Compound; Space group; Case; Theory; Surface energy referenced to the bulk and molecular H₂ [J/m²]
hexagonal-diamond Ge; P63/mmc; (0001) surface, 16.7 Å film, hydrogen-capped; PET-OMAD-S (machine-learned potential); 0.270